## triclinic Bi4Cu3KO32W8 (space group P-1)
HSE06 results
calculated band gap: 2.4 eV

## monoclinic Bi2O4Sr (space group C2/m)
HSE06 results
calculated band gap: 3.7 eV